First-principles data

r²SCAN+rVV10 run on bare MgO(100), ligand transfer O* + SO2Cl2 → O-SO2Cl* + Cl*, which hands Cl to a top Mg atom (originally bonded to 5 O), 1.41 nm² cell (remark: the ligand ends on another atom) finished: Cl-Mg distance in the product between the atoms that were meant to bond = 3.77 Å, length of the new S-O bond in the product = 1.55 Å